ordered In0.5Al0.5I2 (P2_1/m, monoclinic)
functional: r2SCAN+rVV10
a: 7.074 angstrom
unit-cell edge length b: 11.67 angstrom
unit-cell parameter c: 12.00 angstrom

La6Al2O (Fm-3m, cubic), neutral Al vacancy (V_Al), cell size N_atoms = 36
functional: DFT (r2SCAN)
average DOS within approximately ±0.4 eV of the Fermi level: 1.066 states/eV per atom

RuNi3Al4 (Cmmm, orthorhombic), Au atom occupying a Ru lattice site (Au_Ru), 1/4 substitution
functional: rev-vdW-DF2
average DOS within approximately ±0.4 eV of the Fermi level: 0.456 states/eV per atom

Ba2Au4Ga3Sb (P-4m2, tetragonal), Sn atom occupying a Sb lattice site (Sn_Sb), 1/4 substitution
functional: r2SCAN+SOC
remark: doubtful: it includes the strain energy of another functional's geometry
energy of substitution: -0.1 eV